{"compound": "gaseous ZnCl(OH)", "system": "name: chloro(hydroxo)zinc", "method": "G0W0@ωB97X-D3(BJ)//ωB97X-D3(BJ)", "E_B of occupied level 1 (numbered from the HOMO, degenerate levels grouped) [eV]": 11.4}
{"compound": "ZnInGaO4", "space_group": "R3m", "system": "W on In's site, ordered model, charge +2, 1 unpaired electron, no free-carrier scattering, averaged over directions", "method": "r2SCAN + T-matrix and Boltzmann transport", "remark": "this method missed its lab check on dopants that give free carriers; the defect's scattering is probably a little low; leaves out scattering by the defect's spin or reorientation; the change in the bonds probably reaches beyond the atoms calculated; the real, disordered material conducts heat much less well", "defect concentration giving Δκ_L/κ_L,0 = −10% at 300 K [per cm³]": 2.3e+19, "defect concentration giving Δκ_L/κ_L,0 = −50% at 300 K [per cm³]": 5.1e+20}
{"compound": "CoSi2", "space_group": "Fm-3m", "system": "cleavage through a sheet of B on Si sites in the (111) plane, fluorite-type structure, 2.05 B per nm² or 1 per 4 primitive cells of the plane, neutral cell, cut between atomic planes 1.53 Å apart, with Si outermost on both sides", "method": "r²SCAN", "rigid-body separation energy E_sep at a crack opening of 0.25 Å [J/m²]": 0.407, "rigid-body separation energy E_sep at a crack opening of 0.45 Å [J/m²]": 1.003, "rigid-body separation energy E_sep at a crack opening of 0.65 Å [J/m²]": 1.599, "rigid-body separation energy E_sep at a crack opening of 0.9 Å [J/m²]": 2.216, "rigid-body separation energy E_sep at a crack opening of 1.4 Å [J/m²]": 2.988, "rigid-body separation energy E_sep at a crack opening of 2.2 Å [J/m²]": 3.447}
{"compound": "substitutional C on an O site near the amorphous Al2O3/amorphous In3GaZn2O8 interface", "system": "depth in a-Al2O3 = 0.3 Å, relative to interface 1", "method": "r²SCAN", "remark": "one site in one model; shallow levels aren't counted; includes a wider rearrangement of the stack", "charge state stable throughout the band gap of amorphous In3GaZn2O8 [e]": 6}
{"compound": "β-Ga2O3", "space_group": "C2/m", "system": "interstitial Al, charge +3, no free-carrier scattering, 1e20 defects/cm³", "method": "HSE06 (partly with r2SCAN force constants) + T-matrix and Boltzmann transport", "remark": "the same calculation in r2SCAN missed its lab check on dopants that give free carriers; the defect's scattering is probably a little low; the longest shear waves are probably too slow", "mean phonon-defect scattering rate τ⁻¹ at a frequency of 1 THz [ns⁻¹]": 2.9}
{"compound": "otherwise passivated Si(001)-(2×1):H surface", "system": "reaction CH3* + H* → CH4(g) (recombinative desorption) at facing atoms of two dimer rows (Si-CH3 and Si-H), computational cell spanning 2.36 nm^2", "method": "r2SCAN+rVV10", "remark": "this method missed its lab check on barriers", "energy barrier [eV]": 2.90, "reverse activation energy relative to the adsorbed products [eV]": 0.90}
{"compound": "pristine Rh(111) slab", "system": "loss peak (mostly the wag of CH2 bonded to C and two Rh) in the infrared difference spectrum (after less before, reacting groups only, field normal to the surface, 20 cm-1 line width) of the step Et* + H* → C2H6 (earlier: C2H6 dissociates at a bond to H), slab model with a cell area of 1.0 nm²", "method": "r2SCAN+rVV10", "remark": "such values missed their lab check in r2SCAN+rVV10; the product may have lower forms", "harmonic wavenumber [cm-1]": 1225}
{"compound": "gas-phase ion-pair formation e⁻ + CoCl2(OMe2) → CoCl(OMe2)⁺ + Cl⁻ + e⁻", "method": "CCSD(T)//ωB97X-D3(BJ)", "remark": "not checked against measurements", "thermochemical threshold E_th(0 K) [eV]": 7.42}